Simulation summary

w-GaN:Sc with Sc at 50% of cation sites, filling adjacent (0001) cation layers successively, fully relaxed Ga24Sc24N48 supercell
functional: LDA
cell length a: 3.302 Å
c lattice parameter: 5.256 Å

reduced-density amorphous InGaZnO4 (ρ = 5.53 g cm⁻³), O atom (bonded to 1 In and 2 Ga; 2.77 Å from the defect) at an O vacancy (charge +2; the missing O was bonded to 1 In, 2 Ga and 1 Zn; nearest metals Ga at 2.1 Å, Ga at 2.2 Å, In at 2.5 Å, Zn at 2.8 Å and Ga at 3.7 Å)
functional: r2SCAN
remark: such values missed their lab check; a learned potential made the glass
¹⁷O NMR quadrupolar coupling parameter C_Q: 5.37 MHz
EFG tensor asymmetry: 0.56

(Li, Sc)-codoped w-ZnO with Li on 25% and Sc on 25% of cation sites, fully relaxed, single Zn24Li12Sc12O48 SQS
functional: HSE06
remark: not checked against measurements
square of the thickness-mode electromechanical coupling factor kt: 33.2 %

amorphous In-Ga oxide (In:Ga = 3:1), O atom (bonded to 4 In; 3.15 Å from the defect) at an O vacancy (charge +2; the missing O was bonded to 4 In and 1 Ga; nearest metals Ga at 2.2 Å, In at 2.2 Å, In at 2.4 Å, In at 2.5 Å and In at 2.6 Å)
functional: r2SCAN
remark: such values missed their lab check; a learned potential made the glass; includes a lasting rearrangement of the glass
¹⁷O NMR quadrupolar coupling parameter C_Q: 2.02 MHz
EFG tensor asymmetry: 0.89

aqueous [ZrCl3(OH)2(H2O)]⁻, octahedral, singlet
functional: B3LYP-D4/C-PCM with 12 explicit outer waters
Zr–Cl bond length (avg.): 2.583 Å
average zirconium–hydroxide bond distance: 1.974 Å
average Zr–O distance to the coordinated water molecules: 2.278 Å
number of solute–H···OH₂ hydrogen bonds to the outer waters: 4
number of hydrogen bonds donated to the solute by outer-shell water molecules: 8

gaseous Ge(NHMe)(NEtMe), name: (ethylmethylamido)(methylamido)germanium
functional: PBE0-D3(BJ)//ωB97X-D3(BJ)
remark: not checked against measurements; the ion is at best metastable
electron affinity (adiabatic): -0.11 eV
vertical detachment energy (VDE) of the anion: 0.41 eV

boron atom replacing sulfur in a free-standing 1T-HfS2 monolayer
functional: r²SCAN+rVV10 with spin–orbit coupling
remark: a shallow level, mostly set by the cell's size; depends on the cell's size; such values missed their lab check
transition level ε(1+/0) measured from the VBM: 1.31 eV
transition level ε(1+/0) measured down from the CBM: 0.25 eV
ε(+1/0) − E_vac: -5.33 eV

diamond cubic Si in Fd-3m, As on Si's site next to Zn on Si's site, charge +1, spin 1, about C3v symmetry, nucleus: Si with 4 Si at 2.35 to 2.37 Å, 3.86 Å from the atom with the most spin, mean of 6 alike
functional: HSE06
remark: the ground state is unsure; probably depends on the cell's size; the isotropic part lacks core polarization
²⁹Si Fermi contact term: -0.39 MHz
axial component b of the ²⁹Si hyperfine tensor (A∥ = a + 2b): -2.28 MHz

interstitial hydrogen close to the interface of m-HfO2(001) with amorphous SiO2, host a-SiO2, depth from interface 2: 3.4 Å, bonded neighbors: 1 O at q = +1, 1 Si at q = -1
functional: HSE06
remark: one site in one model; this method missed its lab check
1H isotropic hyperfine interaction at the main spin-bearing atom, charge state 0: 1458.2 MHz

fluorinated α-Al2O3(0001), with 15.3 F per nm², reaction Al(C2H5)* + F* + C2H6(g) → Al(C2H5)2* + HF(g) at a top Al atom (originally bonded to 3 O and 3 F), 1.37 nm² cell
functional: ωB97M-V//r²SCAN+rVV10
remark: not checked against measurements
reaction energy of ligand uptake: 3.45 eV

amorphous oxide with a metal composition of In:Ga:Zn = 5:1:3, Zn atom (bonded to 4 O; 3.87 Å from the defect) at an O vacancy holding two H (charge 0; as two H on metals; the missing O was bonded to 2 In and 1 Zn; nearest metals In at 2.1 Å, In at 2.1 Å, Zn at 2.2 Å, In at 3.2 Å and Zn at 3.2 Å)
functional: r2SCAN
remark: such values missed their lab check; a learned potential made the glass
⁶⁷Zn NMR quadrupolar coupling parameter C_Q: -30.2 MHz
EFG tensor asymmetry: 0.53

Cu substituting for Ni in amorphous Ni50Ta50, mean of the per-site values
functional: RPBE on r²SCAN geometries
remark: not checked against measurements; a learned potential made the glass; only 2 sites gave a value
ΔE_sub, reference: bulk Cu, bulk Ni: 0.63 eV